When a S dopant on a C site in chromium carbide (Cr₂₃C₆) (Fm3̄m) (sublattice concentration 1/6) is calculated with PET-OMat-S (machine-learned potential), the energy of substitution is 0.56 eV.
When a Si dopant on a Ge site (site 2 of 3) in titanium tantalum germanide (Ti₃Ta₃Ge₄) (C2) (sublattice concentration 1/12) is calculated with DFT-HSE06, the energy of substitution is -0.50 eV.
When a Ge dopant on a Ga site (site 2 of 2) in Zn-Ga-Al compound ZnGa₄Al₅ (P1̄) (sublattice concentration 1/20) is calculated with DFT (LDA) (remark: doubtful: it includes the strain energy of another functional's geometry), the energy of substitution is 0.33 eV.
When a Ru dopant on a Fe site in eldfellite (NaFeS₂O₈) (sublattice concentration 1/4) is calculated with MS-PBEl (remark: not the ground state; doubtful: it includes the strain energy of another functional's geometry), the energy of substitution is 1.94 eV.
When Zn substituting for Al in NbAuAl (P-6m2) (1 in 12) is calculated with r2SCAN+SOC (remark: doubtful: it includes the strain energy of another functional's geometry), the energy of substitution is 0.55 eV.
When a W dopant on a Ta site in hafnium zirconium tantalum germanide (HfZrTa₂Ge₂) (I4mm) (sublattice concentration 1/10) is calculated with DFT-HSE06, the energy of substitution is 0.36 eV.
When Se substituting for Br in RbBrCl2 (P63/mmc) (1 in 8) is calculated with SCAN+rVV10 (remark: doubtful: it includes the strain energy of another functional's geometry), the energy of substitution is 1.40 eV.
We ran r2SCAN+D3(BJ) on Zr substituting for V in 1T-VSe2 (P-3m1) (1 in 9) (remark: not the ground state; doubtful) and found that its energy of substitution is -0.42 eV.